Q: What does LAK on r2SCAN geometries give for an In atom (bonded to 6 O at 2.13 to 2.36 Å) in a-InGaZnO4 (cooling rate 3 K/ps) (defect-free, melt-quenched sample 4) (remark: such values missed their lab check, which had only other elements; a learned potential made the glass)?
A: The ¹¹⁵In quadrupolar coupling constant C_Q is 245 MHz.